First-principles data

According to r2SCAN ΔSCF on r2SCAN+rVV10 geometries, a surface Ni atom (bonded to 5 Si, and to Hf of the adsorbate; 0.2 Å below the adsorbate-free surface's top heavy atom) beside intact adsorbed HfCl4 on pristine NiSi(010) in the Pnma setting with b as the smallest lattice parameter (adsorption density 0.89 nm⁻²) (remark: its lab check passed, but had no case like this; the thin slab distorts; the surface is metastable, as it has a lower form) has a core-level Ni 2p3/2 binding-energy shift (relative to the substrate's own line) of 0.13 eV, an initial-state part of the Ni 2p3/2 shift (relative to the substrate's own line) of 0.11 eV and a final-state (screening) part of the Ni 2p3/2 shift (relative to the substrate's own line) of 0.02 eV.